Computed values

We ran HSE on an O vacancy (charge +1; the missing O was bonded to 3 Ga; nearest metals Ga at 1.9 Å, Ga at 2.2 Å, Ga at 3.1 Å, Ga at 3.1 Å and Ga at 3.2 Å) in a-Ga2O3 (remark: not checked against measurements; a learned potential made the glass) and found that its energy relative to the mean of the two neighbouring charge states (positive if this form is never stable) is 0.19 eV.
When interstitial H (charge 0; as H on metal; nearest metals Zn at 1.7 Å, In at 2.5 Å, In at 2.7 Å, Zn at 2.9 Å and In at 3.1 Å) in amorphous In-Ga-Zn oxide (In:Ga:Zn = 4:1:1) is calculated with HSE (remark: not checked against measurements; a learned potential made the glass; the structure isn't a minimum in HSE06), the energy relative to the mean of the two neighbouring charge states (positive if this form is never stable, counting only the hydride at -1) is 2.28 eV.